Computed values

Compound & Space group & System & experimental value & Functional & Remark & Result \\
\hline
rhombohedral FeCo$_{5}$Te$_{6}$ & R-3 & - & - & PBEsol+DMFT & - & largest lasting moment of a d shell in the paramagnet 0.693 μB; largest instantaneous moment of a d shell 1.798 μB; mass enhancement of the quasiparticles 1.673 \\
monoclinic Sc$_{2}$CuAgSe$_{4}$ & Cm & at 1.5 GPa & - & DFT-HSE06 & - & theoretical smallest direct gap 1.794 eV \\
orthorhombic HfAuAl & Amm2 & - & - & DFT-r2SCAN & doubtful: the cells may differ in a second way, such as a distortion that only some of them made, so their differences needn't come from the stated change & density of states within about 0.4 eV of the Fermi level 0.477 states/eV per atom; highest zone-centre vibration of the computed cell 348.6 cm⁻¹ \\
GaAl4As5 & I-4m2 & - & - & DFT (LDA) & - & formation energy -0.43 eV per atom \\
BaSrS2O6 & R-3 & on the lattice of BaSrSe2O6 & - & DFT-PBEsol & without LO-TO splitting & highest zone-center phonon frequency 912 cm⁻¹ \\
rhombohedral CaNbO$_{3}$ & R-3c & - & - & DFT (LDA) & - & density of states within about 0.4 eV of the Fermi level 0.330 states/eV per atom; highest zone-centre vibration of the computed cell 747.4 cm⁻¹ \\
NaTbO2 & I41/amd & -1% biaxial strain in the (001) plane & - & PBEsol+SOC & - & largest spin moment on one atom 5.739 μB; largest orbital moment on one atom, in size 1.308 μB \\
W5Mo4 & I4/mmm & -1% biaxial strain in the (100) plane & - & HISS & - & density of states within about 0.2 eV of the Fermi level 0.316 states/eV per atom; energy relative to the unstrained cell 6.951 meV/atom; mean in-plane stress, positive in tension -7.109 GPa \\
trigonal KLiGeF$_{6}$ & P312 & - & - & DFT-r2SCAN & - & density 2.998 g/cm³; mean distance to the nearest neighbour 1.922 Å; lattice constant a 5.108 Å; lattice constant c 5.702 Å; mean distance from the K site to its 6 nearest neighbours 2.640 Å \\
Y6Co4NiPd & I4/mmm & - & - & DFT-PBEsol & - & bulk modulus 95 GPa \\
WMnRuAl & F-43m & - & - & DFT (LDA) & - & formation energy -0.30 eV per atom \\
monoclinic ordered Ba$_{0.5}$Sr$_{0.5}$F & C2/m & - & - & DFT-r2SCAN & - & volume 28.4 Å³ per atom \\
monoclinic CaSbO$_{2}$Cl & P2$_{1}$/m & biaxial ε$_{∥}$ = +1%, (001) plane & - & DD-r²SCANH+SOC & - & theoretical band gap 5.51 eV \\
ε-indium sulfide & - & - & In2S3 (β, I41/amd): band gap 2.1 eV (indirect) & rSCAN & - & theoretical band gap 0.99 eV \\
tetragonal Ni$_{2}$AuSi & P4/mmm & at the lattice parameters of Ni$_{2}$AuGa & - & DFT-PBEsol & doubtful & net magnetic moment 0.00 μB per atom \\
InGaPSb & Pmm2 & +3% biaxial strain in the (100) plane & - & PET-OMat-S (machine-learned potential) & - & mean lattice thermal conductivity at 300 K 11.26 W/(m K); mean lattice thermal conductivity at 300 K with a single isotope of each element 11.40 W/(m K) \\
ZrWIr6 & P-6m2 & - & - & DFT-PBEsol & - & volume 14.7 Å³ per atom \\
tetragonal ordered Rb$_{0.5}$Li$_{0.5}$GaS$_{2}$ & I-4 & (100) in-plane biaxial strain of +3%, no out-of-plane cell relaxation & - & DD-RSH-CAM & - & theoretical band gap 4.19 eV \\
rhombohedral Pb$_{4}$CdSe$_{5}$ & R-3m & - & - & DFT (LDA) & - & formation energy -0.50 eV per atom \\
Cs2KRbAu4Se4 & Imm2 & - & - & optB88-vdW & - & hole mass (harmonic mean over directions) 0.921 m_e; energy of mixing from CsRbAu2Se2 and CsKAu2Se2 in the Amm2 structure 0.149 meV/atom \\
orthorhombic BaCu$_{3}$O$_{4}$ & Cmmm & +4.5% [001] uniaxial strain, lateral dimensions fixed & - & DFT-r2SCAN & doubtful: two programs disagree under PBEsol & energy relative to the unstrained cell 6.220 meV/atom \\
rhombohedral La$_{2}$YAlO$_{6}$ & R-3 & - & - & r²SCAN+rVV10 & doubtful: it includes the strain energy of another functional's geometry & formation energy -3.75 eV per atom \\
tetragonal MnOsAl & P4/nmm & uniaxial strain ε = +2% along [100] & - & PBEsol+SOC & - & density of states within about 0.2 eV of the Fermi level 0.896 states/eV per atom \\
trigonal CsGaPH & P3m1 & - & - & DFT-r2SCAN & - & volume 23.0 Å³ per atom \\